| formula | system | functional | remark | result |
|---|---|---|---|---|
| tetragonal SrTiO₃ | titanium-site ruthenium (RuTi), charge -1, spin 1/2, about C4h symmetry, nucleus: Ti with 6 O at 1.90 to 1.99 Å, 3.88 Å from the atom with the most spin, mean of 4 alike | PBEsol on HSE06 geometries | hardly checked against measurements for such a metal; some of the distortion may be the host's own | isotropic hyperfine parameter a for ⁴⁷Ti 0.97 MHz; A_dip(⁴⁷Ti) (A∥ = A_iso + 2A_dip) 0.33 MHz |
| rutile (TiO₂) | titanium-site platinum (PtTi), charge -1, spin 1/2, about D2h symmetry, nucleus: Ti with 6 O at 1.88 to 1.99 Å, 3.58 Å from the atom with the most spin, mean of 4 alike | PBEsol on HSE06 geometries | hardly checked against measurements for such a metal; much of the isotropic part may be the PAW potential's error; the orbital term is left out, and may be large | isotropic hyperfine parameter a for ⁴⁷Ti 4.52 MHz |